DFT results

| compound | theory | remark | Ta–V pair migration energy along [1-210] (Ru sites) [eV] | Ta–V pair migration energy along [10-1-1] (Ru sites) [eV] |
|---|---|---|---|---|
| boundary diffusion of Ta in hcp Ru along the (10-12)[1-210] symmetric tilt boundary | r2SCAN meta-GGA | this method missed its lab check | 2.48 | 3.02 |